crystal  functional  remark  result
Mo(111) [Im-3m]/Ti2O3(0001) [R-3c] stack  r2SCAN+rVV10  -  work of separation 2.79 J/m²; shortest distance across 2.15 Å; contact potential 0.483 eV
Pnma PtGe(011) on P-421c Pd4S(110)  r2SCAN+rVV10  -  work of separation 3.00 J/m²; shortest distance across 2.45 Å; contact potential 0.0819 eV
Fm-3m Pt(100) on P4/nmm SnO(001)  r2SCAN+rVV10  this method failed a lab check: work of separation  work of separation 2.86 J/m²
Al(111) [Fm-3m]/Cu(110) [Fm-3m] stack, fit 4  r2SCAN+rVV10  -  work of separation 3.23 J/m²; shortest distance across 2.40 Å; contact potential -0.350 eV
Im-3m Na(100) on P63/mmc Os(10-10)  r2SCAN+rVV10  -  work of separation 1.90 J/m²; shortest distance across 2.82 Å; contact potential -2.53 eV
ZrB2(10-11) [P6/mmm]/MgO(100) [Fm-3m] stack  r2SCAN+rVV10  this method failed a lab check: work of separation  work of separation 1.19 J/m²
Ag(001)/Ti-ended Ti2SnC(0001) (211 MAX structure)  r2SCAN+rVV10  -  work of separation 3.36 J/m²; work of adhesion (at most twice the metal's surface energy) 2.59 J/m²; contact angle 0 degrees; spacing 2.32 Å
Pm-3n V3Sb(100) on Fm-3m TiN(100)  r2SCAN+rVV10  -  work of separation 2.61 J/m²; shortest distance across 1.95 Å; contact potential 0.566 eV